Simulation summary

- hcp Ag (P63/mmc), (10-11) surface, 8.8 Å film: SCC-DFTB (tight binding) surface energy 1.15 J/m2 [expt.: Ag (Fm-3m): mean surface energy = 1.14 J/m² (crystal-vapour)]
- MoGe (P213): PBEsol formation energy -0.20 eV/atom
- AuPd2Sn (P4/mmm), O_i⁰ defect, 32-atom cell: PBEsol electronic DOS in a window of about ±0.4 eV centered on the Fermi energy 0.405 states/eV per atom
- Ti3W4 (Fmm2), (100) surface, 7.9 Å film: AM05 (remark: doubtful: it includes the strain energy of another functional's geometry) surface energy 3.25 J/m2